VASP (r2SCAN) run on GaP:Mg ([Mg] = 2×10¹⁶ cm⁻³, ε = +0.6%) finished: binding energy (BE) = 44.4 meV, RMS radius = 2.50 nm, impurity freeze-out temperature = 124 K
VASP (PBEsol) run on GaAs with 1.3×10¹⁴ cm⁻³ Ge at +0.315% strain finished: binding energy (BE) = 24.3 meV, RMS radius = 4.06 nm, impurity freeze-out temperature = 42.7 K
VASP (PBEsol) run on +0.42%-strained Si with B concentration 7×10¹³ cm⁻³ finished: binding energy (BE) = 34.8 meV, RMS radius = 3.02 nm, impurity freeze-out temperature = 50.2 K
VASP (PBEsol) run on InP:Cd (N_Cd = 1×10¹⁵ cm⁻³, ε = +0.53%) finished: binding energy (BE) = 36.9 meV, RMS radius = 2.77 nm, impurity freeze-out temperature = 71.9 K
VASP (PBEsol) run on silicon containing 1×10¹⁷ gallium atoms per cubic centimeter at a strain of +0.45% finished: binding energy (BE) = 41.0 meV, RMS radius = 2.61 nm, impurity freeze-out temperature = 161 K